First-principles data

## Mg3HgO4 (space group C2/m)
MACE-MPA-0 (machine-learned potential) results
lowest q = 0 optical phonon frequency ν_opt (minus sign if imaginary): 76.41 cm-1

## CsLiGeF₆ (space group P312)
r2SCAN+rVV10 results
remark: doubtful
harmonic mean of the directional hole effective masses: 2.986 m_e

## CaAgSb (space group P6₃mc)
DFT (r2SCAN) results
formation energy per atom: -0.80 eV per atom

## molybdenum dinitride (MoN₂) (space group P6₃/mmc), under 5 GPa
DD-RSH-CAM results
theoretical minimum vertical band gap: 1.508 eV

## LuNbSi (space group P4/nmm), using the YNbSi cell parameters
DFT (r2SCAN) results
lowest q = 0 optical phonon frequency ν_opt (minus sign if imaginary): 87.24 cm-1

## GaAl₂As₂Sb (space group Imm2), +3.6% (010) biaxial strain
r2SCAN+D4 results
strain energy E_s: 28.36 meV per atom
mean in-plane stress σ_∥ (positive = tensile): 4.933 GPa

## Mg₄ZnCdS₆ (space group C2/m)
hybrid DFT (HSE06) results
remark: doubtful
electron effective mass: 0.32 m_e

## Cs₃Li₃P₂ (space group R-3m)
WC results
remark: doubtful
harmonic mean of the directional hole effective masses: 2.045 m_e